Simulation summary

| Crystal | Space group | Case | Theory | Remark | Result |
|---|---|---|---|---|---|
| atomic N adsorbed on Al-terminated Al3Ti(110) | - | - | rev-vdW-DF2 | - | sum of net atomic Bader charges over the adsorbate -2.00 e; change in work function due to adsorption of one adsorbate per 1.4 nm² -0.04 eV; upper end of the adsorbate's harmonic vibrational spectrum 582 cm⁻¹ |
| gas-phase dissociative ionization e⁻ + BCl(OEt) → B(OEt)⁺ + Cl + 2 e⁻ | - | - | B2GP-PLYP-D3(BJ)//ωB97X-D3(BJ) | not checked against measurements | thermochemical onset at 0 K 11.78 eV |
| V2AlC | P63/mmc | Cu migration by the vacancy mechanism, on Al's site, paired with a vacancy of Al | PBEsol on r2SCAN geometries | not checked against measurements; activation energies built on it missed their lab check | barrier to migration parallel to the (001) plane 0.84 eV; peak energy of the highest impurity–vacancy exchange step, measured from the most strongly bound impurity–vacancy pair 0.81 eV |
| RuTi | Pm-3m | Co migration by the vacancy mechanism, on Ti's site, paired with a vacancy of Ti, rich limits set by the pure elements or spontaneous vacancies, ignoring other compounds | r²SCAN | this method missed its lab check; an upper bound; diffusion in real samples may be far faster | Q with thermal equilibrium vacancies (Ru-rich limit) 5.09 eV; Q with thermal equilibrium vacancies (Ti-rich limit) 6.79 eV |